| compound | case | theory | remark | result |
|---|---|---|---|---|
| amorphous multicomponent oxide with In, Ga and Zn cations in a mole ratio of 5:1:6 | In atom (neighbours O at 2.10, 2.13, 2.17, 2.20 and 2.22 Å; nearest metal Zn at 2.99 Å; 2.16 Å from the defect) at an O vacancy holding one H (charge 0; as H on metal; the missing O was bonded to 1 In and 3 Zn; nearest metals Zn at 1.9 Å, Zn at 2.0 Å, In at 2.2 Å, Zn at 2.2 Å and Zn at 3.1 Å) | r2SCAN | not checked against measurements; a learned potential made the glass; it may ionize in a larger cell; this method's Ga and In couplings were 30 to 70% too small in two measured radicals; the isotropic part lacks core polarization; this form is never the stable one in HSE06 | isotropic ¹¹⁵In HFCC 161 MHz; ¹¹⁵In hyperfine interaction along the principal axis of weakest coupling 155 MHz; A_mid(¹¹⁵In) (hyperfine principal value of intermediate magnitude) 157 MHz; A_max(¹¹⁵In) (hyperfine principal value of largest magnitude) 171 MHz |
| hexagonal lanthanum sesquioxide | O vacancy, charge -2, spin 1, on the O site with 4 La at a mean 2.39 Å, about C3v symmetry, nucleus: La with 6 O at 2.37 to 2.85 Å, 3.75 Å from the atom with the most spin, mean of 3 alike | DD-PBE0 on HSE06 geometries | hardly checked against measurements for such a metal; the orbital term is left out, and may be large; the isotropic part lacks core polarization | A_iso(¹³⁹La) 26.1 MHz; b(¹³⁹La) (A∥ = a_iso + 2b) -7.12 MHz |
| amorphous SiO2 with 4.1 OH per nm² | MoOCl4 adsorbed on a full inhibitor layer of ethanol (bound by EtOH + OH* → C2H5O* + H2O; 3.4 per nm²), less one molecule per cell,, 1.45 nm² cell | transition-state theory on rev-vdW-DF2//r2SCAN+rVV10 | not checked against measurements; one patch of a glass that a learned potential made; the slab has a lower form; with estimated vibrations | Arrhenius desorption activation energy of the intact molecule at 400 °C 0.87 eV; 250 °C rate constant for desorption as the intact molecule, as log10(k/s⁻¹) 9.8; 400 °C rate constant for desorption as the intact molecule, as log10(k/s⁻¹) 11.7; 550 °C rate constant for desorption as the intact molecule, as log10(k/s⁻¹) 12.9 |
| gaseous Ta(OEt)4⁻ | singlet, anion of: tetraethoxotantalum | ωB97X-D3(BJ) | - | zero-point energy E_ZP 7.621 eV |
| amorphous multicomponent oxide with In, Ga and Zn cations in a mole ratio of 1:3:2 | O atom (bonded to 1 In, 1 Ga and 2 Zn at 1.86 to 2.27 Å), non-defective cell, melt-quench realization 4 | r2SCAN | such values missed their lab check; a learned potential made the glass | oxygen-17 quadrupolar coupling C_Q -2.62 MHz; asymmetry parameter η of the electric field gradient tensor 0.60 |
| a-SiCN:H with 39 at.% H (modeled as Si36N22C28H54) | reaction Si-H + H2 → Si-H + H2 of one molecule with one Si-H bond, local environment of one 1.46 Å bond selected for low product-state energy: target Si linked to 1 H and 3 N, outgoing H to 1 Si | r2SCAN+rVV10 | the glass is a bond-switching model; other bonds change too | ZPE correction to the barrier measured from the separated reactants (free gas and empty glass) 0.09 eV |
| the reaction CCHCHCHCHC* + O* → CCHCHCHCC* + OH* on Ir(111) | - | harmonic transition-state theory on r2SCAN+rVV10//rev-vdW-DF2 | the same calculation in rev-vdW-DF2 missed its lab check on barriers | log10 of the forward rate coefficient in s⁻¹ per surface site at 200 °C, for unit coverages of the reactants -6.4; log10 of the forward rate coefficient in s⁻¹ per surface site at 300 °C, for unit coverages of the reactants -2.8; log10 of the forward rate coefficient in s⁻¹ per surface site at 400 °C, for unit coverages of the reactants -0.3; log₁₀(k_−1/s⁻¹), reverse step, per site with θ = 1 for each reacting adsorbate, T = 300 °C 3.3 |
| calcium-doped tetragonal HfO2 (space group P42/nmc) with Ca on 3.12% of its cation sites and compensating vacancies on 1.56% of its O sites | in-plane lattice fixed to the polar phase's (001) plane at -1% biaxial strain, most stable orientation of this phase, one Hf31CaO63 special quasirandom structure | r2SCAN+rVV10 | - | effective coordination number around Ca 6.7; average bond distance of Ca to its bonded neighbors 2.312 angstrom; effective coordination number around Hf 6.6; average bond distance of Hf to its bonded neighbors 2.130 angstrom; effective coordination number around O 3.3; average bond distance of O to its bonded neighbors 2.133 angstrom |
| isolated W adatom on W(110) with 0.25 ML of Si substituted into the surface layer | - | transition-state theory on r2SCAN+rVV10 | not checked against measurements; the added element's arrangement is assumed; the prefactor is assumed, and may be tenfold off | surface exchange rate per path for the adatom at 25 °C 950 s⁻¹; surface exchange rate per path for the adatom at 100 °C 79000 s⁻¹; surface exchange rate per path for the adatom at 250 °C 1.2e+07 s⁻¹; surface exchange rate per path for the adatom at 400 °C 2e+08 s⁻¹ |
| reaction [RuCl2(CO)3]2(g) + 10 SiH3Cl(g) → Ru2Si3(s) + 7 SiCl2(g) + 6 CO(g) + 15 H2(g) | - | rev-vdW-DF2 | this method missed its lab check, putting depositions too far uphill | ZPE-uncorrected reaction energy (electronic energies only) 8.90 eV; free energy change of the reaction at 200 °C, 1 bar of each gas -2.87 eV; free energy change of the reaction at 300 °C, 1 bar of each gas -5.06 eV; free energy change of the reaction at 400 °C, 1 bar of each gas -7.25 eV |
| amorphous InGaZnO4 | Ga atom (neighbours O at 1.82, 1.83 and 1.84 Å; H at 1.60 Å; nearest metal Ga at 2.84 Å; 1.6 Å from the defect) at an O vacancy holding one H (charge -1; as H on metal; the missing O was bonded to 1 Ga and 2 Zn; nearest metals Zn at 1.9 Å, Ga at 2.0 Å, Zn at 2.1 Å, Ga at 2.6 Å and Zn at 2.9 Å) | LAK on r2SCAN geometries | such values missed their lab check; a learned potential made the glass; metals trap two of the electrons, and in HSE06 such forms are almost never as stable as charge +1; includes a lasting rearrangement of the glass | ⁷¹Ga NMR quadrupolar coupling parameter C_Q -7.9 MHz; asymmetry parameter η of the electric field gradient tensor 0.43 |
| gas-phase ion-pair formation e⁻ + SiMe3F → SiMe2F⁺ + CH3⁻ + e⁻ | - | r2SCAN-D4//ωB97X-D3(BJ) | not checked against measurements | thermodynamic energy threshold E_thr at 0 K 10.71 eV |